First-principles data

r²SCAN predicts that heazlewoodite-type Ni₃Se₂ ((0001) plane strained biaxially by -1.5%) has a theoretical energy gap of 0.0 eV.
PET-OMat-S (machine-learned potential) gives Ga₃P₂As (Cc, no. 9) ((001) plane strained biaxially by -2%) a strain energy E_s of 9.458 meV/atom and a direction-averaged in-plane stress σ_ip (positive for tension) of -3.564 GPa.
PBEsol predicts that Cd₃Te₃O₁₀ (P2₁, no. 4) has an electron effective mass m* of 1.32 m_e.
PBE+U predicts that AlEu₃O₄F (I4/mcm, no. 140) has a magnetic moment of 2.3 Bohr magnetons per atom.
LDA gives CrTiPb₂O₆ (P4/mmm, no. 123) a density of states within about 0.2 eV of the Fermi energy of 0.302 states/eV per atom, a spin polarization P close to the Fermi level of 91.01 % and a largest local spin magnetic moment μ_spin of 1.743 Bohr magnetons.
LAK predicts that Al₃YLa₂O₉ (P4/mmm, no. 123) ((001) plane strained biaxially by +0.75%) has an electron effective mass m* of 0.54 m_e.
PBEsol gives Pt₂Ge (P6₃/mmc, no. 194) (in the Co₂Ge lattice) an average distance from each atom to its closest neighbor of 2.341 angstrom and a first-shell ⟨d⟩ at the Pt site of 2.534 angstrom.
r²SCAN gives TiBiO₃ (Pm3̄m, no. 221) (at 8 GPa) a density of states within about 0.2 eV of the Fermi energy of 0.449 states/eV per atom.
PBEsol predicts that AlGa₃N₄ (P4̄3m, no. 215) ((001) plane strained biaxially by -1%) has a cell volume per atom of 11 Å3/atom.
optB86b-vdW gives Pb₂GeSiO₈ (Cmm2, no. 35) a cell volume per atom of 11 Å3/atom.
PBE predicts that Al2PAs (P-4m2) has a K_0 of 74 GPa.
PET-OMat-S (machine-learned potential) predicts that AlInSc₂N₄ (C2/m, no. 12) (uniaxially strained by +1.6% along [100]) (remark: without LO-TO splitting) has a highest-frequency Γ mode without LO–TO splitting of 627 cm⁻¹.
MACE-MPA-0 (machine-learned potential) predicts that hcp Ru (P6₃/mmc, no. 194) (at 4 GPa) has a C44 of 194.2 GPa. In experiments on Ru (hexagonal, P63/mmc) at ambient pressure, the C44 is 181 GPa (single crystal, 298 K).
r²SCAN predicts that Pb₂SeTe (R3m, no. 160) has a cell volume per atom of 42 Å3/atom.
MACE-MPA-0 (machine-learned potential) predicts that LaScB2O6 (R-3) (-1.5% uniaxial strain along [11-20]) has a strain energy E_s of 1.174 meV/atom and a longitudinal stress in uniaxial tension (+) or compression (−) of -2.036 GPa.
r²SCAN predicts that GaBNP (P3m1, no. 156) has a density of states within about 0.2 eV of the Fermi energy of 0.140 states/eV per atom.
PBEsol predicts that Sn₃Ge₅ (P3m1, no. 156) (uniaxially strained by +0.75% along [112̄0]) has a density of states within about 0.2 eV of the Fermi energy of 0.156 states/eV per atom, a strain energy E_s of 0.227 meV/atom and a longitudinal stress in uniaxial tension (+) or compression (−) of 0.464 GPa.
PBE gives TiSnBa₂O₆ (Amm2, no. 38) (uniaxially strained by +0.5% along [001]) a directional harmonic mean hole mass ⟨1/m_h*⟩⁻¹ of 1.095 m_e.
RPBE gives La4PbSb2 (I-42d) (+0.8% biaxial strain in the (001) plane) a theoretical energy gap of 0.0 eV.
PBEsol gives TaNbN (P3m1) (-0.5% uniaxial strain along [0001]) a mean lateral strain ε_lat of 0.168 %.
PBE predicts that Cu2PbTiO4 (I-4m2) (at 10 GPa) (remark: doubtful) has a density of states within about 0.2 eV of the Fermi energy of 0.268 states/eV per atom.
LDA predicts that zincite (ZnO) has a C33 of 239.1 GPa and a C44 of 37.26 GPa. In experiments on it, the C33 is 218 GPa (zincite, single crystal, 298 K) and the C44 is 44 GPa (hexagonal).
MACE-MPA-0 (machine-learned potential) predicts that RuCoSi4 (P4/mmm) has a C44 of 83.94 GPa.
PBEsol predicts that PtPdRb₄C₄ (C2/m, no. 12) ([010]–[100] shear strain: +1.5%) has a theoretical minimum direct energy gap of 1.287 eV.